Simulation summary

adsorbate-free CoSi2(111) cut to expose an intact Si-Co-Si sandwich layer, C atom (bonded to 2 H, C and S) of intact adsorbed EtSH, coverage 0.91 per nm² | r²SCAN ΔSCF on r²SCAN+rVV10 geometries (remark: not checked against measurements) | core-level C 1s binding-energy shift (relative to C bonded to 2 H, C and S in gaseous EtSH, after adding the adsorbate-free surface's work function): -1.42 eV | initial-state part of the C 1s shift (relative to C bonded to 2 H, C and S in gaseous EtSH, after adding the adsorbate-free surface's work function): 1.24 eV | final-state (screening) part of the C 1s shift (relative to C bonded to 2 H, C and S in gaseous EtSH, after adding the adsorbate-free surface's work function): -2.66 eV
pristine copper (111) substrate, C atom (in CH3S; bonded to 3 H and S; one of 2 alike) of reacted Me2S2 (split into 2 × CH3S (on Cu)), coverage 1.14 per nm² | RPBE ΔSCF on r²SCAN+rVV10 geometries (remark: not checked against measurements; other products may be lower) | core-level C 1s binding-energy shift (relative to C bonded to 3 H and S in gaseous Me2S2, after adding the adsorbate-free surface's work function): -1.89 eV
clean monoclinic HfO2(-111) surface, C atom (in C5H7O2; bonded to 3 H and C; one of 2 alike) of reacted acetylacetone (enol) (split into C5H7O2 (on Hf) and H (on O)), coverage 0.76 per nm² | PBEsol ΔSCF on r²SCAN+rVV10 geometries (remark: not checked against measurements; other products may be lower) | core-level C 1s binding-energy shift (relative to C bonded to 3 H and C in gaseous Hacac, 1.50 Å from its heavy neighbour): -0.66 eV
β-Si3N4(0001) surface with 6.0 NH2 and 6.0 NH groups per nm², C atom (in C3H9AlNO; bonded to 3 H and C; one of 2 alike) of the adsorbed product of the step N-AlMe(OiPr)* + NH3 → N-Al(NH2)(OiPr)* + CH4 (earlier: AlMe2(OiPr) monomer binds at N-H and loses Me as CH4), coverage 0.67 per nm² | r²SCAN ΔSCF on r²SCAN+rVV10 geometries (remark: not checked against measurements; the product may have lower forms) | core-level C 1s binding-energy shift (relative to C bonded to 3 H and C in gaseous AlMe2(OiPr)): -1.52 eV | initial-state part of the C 1s shift (relative to C bonded to 3 H and C in gaseous AlMe2(OiPr)): -0.43 eV | final-state (screening) part of the C 1s shift (relative to C bonded to 3 H and C in gaseous AlMe2(OiPr)): -1.09 eV